Simulation summary

hydroxylated α-Al$_{2}$O$_{3}$(0001) with 15.3 bridging OH/nm², reaction O-H* + Ga2Cl6 → O-Ga2Cl5* + HCl (first ligand exchange), 1.37 nm² cell by r2SCAN+rVV10 (remark: other bonds change too) -> ZPE contribution to the overall reaction energy, with reactants and products both at infinite separation -0.15 eV
(110) surface of GaAs capped with one OH on each top-layer Ga and one H on each top-layer As, etch step *Ga + *AsH2 + HBr(g) → *Ga-Br + AsH3(g) (HBr turning AsH2 into AsH3; once the site has reacted with 1 HBr), 1.35 nm² cell by r2SCAN+rVV10 (remark: the surface is metastable, as it has a lower form) -> ZPE(separated products) − ZPE(separated reactants) 0.01 eV
amorphous SiO$_{2}$ with 4.1 OH/nm², reaction O-H* + O-AlBr2* → (O)2AlBr* + HBr (later ligand exchange; following O-H* + AlBr3 → O-AlBr2* + HBr; the grafted Al is bonded to one O and one OH of the surface), 1.45 nm² cell by r2SCAN+rVV10 (remark: one patch of a glass that a learned potential made; other bonds change too) -> change in zero-point energy on reaction to the separated products -0.15 eV
(100) surface of Si$_{0.5}$Ge$_{0.5}$ in the 2×1 reconstruction with one H at each end of every dimer, etch step (*Ge)(*Si)(*SiH)GeH + H(g) → (*Si)(*SiH)GeH2 + *Ge• (H• breaking the Ge-Ge back bond), at a site with one Ge that starts bonded to H at 1.54, Si at 2.40, Si at 2.46 and Ge at 2.44 Å, whose 2.44 Å bond breaks, 1.22 nm² cell by r2SCAN+rVV10 (remark: one random arrangement of the alloy) -> change in zero-point energy from the separated reactants to the product 0.19 eV